V4Rh4Co(001) surface (I4/mmm), film thickness 3.6 Å by PBEsol => work function 4.56 eV
Fe (iron), (0001) surface slab, ~8 Å thick, outermost Fe replaced by In by LDA+SOC => work function 3.14 eV
Sc3HfC2Sb2 (P3m1), (11-20) surface, 8.4 Å film by r2SCAN+SOC => work function 3.68 eV
AuIn(10-10) surface (P6_3/mmc), film thickness 3.7 Å by r2SCAN+SOC => work function 4.12 eV
Mg5Sn2(010) surface (Ibam), film thickness 14.1 Å by HSE06 => work function 3.71 eV
YPt5Al2(100) surface (I4/mmm), film thickness 6.1 Å by r2SCAN => work function 4.39 eV
HfTi2Te6, neutral missing Hf atom in a sheet, supercell size: 36 atoms by r2SCAN => work function 5.25 eV
Ru5Rh (C2/m), (100) surface, 14.1 Å film by LDA => work function 4.74 eV
Ti4InGeC2(11-20) surface (P-6m2), film thickness 6.2 Å by HISS => work function 3.33 eV
ordered GaTe0.25Se0.25S0.5, substitutional Br on the Se site in a sheet, site fraction 1/4 by PBEsol (remark: doubtful) => work function 3.70 eV
NbPd, (100) surface slab, ≈9-Å-thick layer, indices in the ordered crystal's lattice basis by HSE06 => work function 4.36 eV
TiVGe (P4/nmm), (001) surface, 14.0 Å film by r2SCAN => work function 3.35 eV
RhPt2Sn4(10-11) surface (R-3m), film thickness 3.6 Å by HSE06 (remark: doubtful: the k-mesh, or the interpolation on it, may be too coarse) => work function 4.41 eV
Mo3Cr(110) surface (P4/mmm), film thickness 4.3 Å by PBEsol => work function 4.58 eV
Sn2HgBi2 (P-1), (001) surface, 11.5 Å film by HSE06 => work function 4.14 eV
MnFe2Ni3(100) surface (C2/m), film thickness 3.7 Å by r2SCAN+rVV10 => work function 4.08 eV
Sc5PdGa4(110) surface (P4/mmm), film thickness 4.7 Å by r2SCAN => work function 3.77 eV
Ti3AlO(110) surface (Cmcm), film thickness 8.7 Å by r2SCAN => work function 3.51 eV
Pt2AgZn2(101) surface (P4/mbm), film thickness 10.5 Å by PBEsol => work function 4.59 eV
Ba4Zn2In (R-3m), (11-20) surface, 8.6 Å film by r2SCAN+SOC => work function 2.48 eV
Y3RhAl3Sn2(10-10) surface (P-62m), film thickness 6.2 Å by r2SCAN+SOC => work function 3.64 eV
Co3Ag2Cu2 (I4mm), (100) surface, 5.3 Å film by HISS => work function 4.33 eV
TiMo(010) surface (Pmmn), film thickness 11.0 Å by HSE06 => work function 3.36 eV
La3Pt2NiZnSn2 (Amm2), (010) surface, 19.4 Å film by HSEsol => work function 2.64 eV
HfPt2(100) surface (I4/mmm), film thickness 8.6 Å by PBEsol => work function 4.23 eV
W3Mo (I4/mmm), (100) surface, 4.5 Å film by HSE06 => work function 4.69 eV
NbNiAl2(110) surface (P4/mmm), film thickness 8.0 Å by r2SCAN => work function 4.42 eV
CaLaO4(010) surface (Cm), film thickness 4.0 Å by AM05 => work function 4.22 eV
Ti3TaW4(100) surface (Cmm2), film thickness 7.9 Å by PBEsol => work function 3.92 eV
Zr4GeC2As, (11-20) surface slab, film thickness ~8 Å by optB88-vdW => work function 3.78 eV
RuCo6 (R-3), (10-11) surface, 12.4 Å film by GAM => work function 4.13 eV
Mg5La6Ag (Cmmm), (010) surface, 16.5 Å film by PBEsol => work function 3.12 eV